Calculated properties

Formula	Space group	Functional	Remark	Result
Al2PBi	I-42d, No. 122	DFT-PBEsol	-	hole mass (harmonic mean over directions) 0.203 m_e; shear modulus (Hill average) 32.62 GPa; Young's modulus (Hill average) 83.30 GPa; elastic constant C11 92.23 GPa; elastic constant C12 45.87 GPa; elastic constant C13 48.48 GPa
CsRbS	R-3m, No. 166	PBEsol+D3(BJ)	doubtful	hole mass (harmonic mean over directions) 2.203 m_e
Be2Al2Si2P3N3	P1, No. 1	r2SCAN+D3(BJ)	doubtful	hole mass (harmonic mean over directions) 0.721 m_e
LiThNS	R-3m, No. 166	optPBE-vdW	-	hole mass (harmonic mean over directions) 1.096 m_e; shear modulus (Hill average) 48.28 GPa; Young's modulus (Hill average) 122.3 GPa; elastic constant C11 164.5 GPa; elastic constant C12 75.03 GPa